{"formula": "gallium monoselenide", "sg": "#12", "xc": "r2SCAN+rVV10 with independent particles and HSE06's gap, where absorption reaches 1 per μm", "threshold energy hν for an absorption coefficient of 1 per micron [eV]": 2.34}
{"formula": "Sr3Cu2(CN2)N2", "sg": "#115", "xc": "r2SCAN", "magnetic moment [μB/atom]": 0.00}